r2SCAN with spin-orbit coupling run on CuAu-ordered CuAlSe2 [P-4m2] finished: overall uniaxial spin fraction at the conduction band minimum in r²SCAN = 50 %, ΔE_valley (VBM, r2SCAN) = 0.000 meV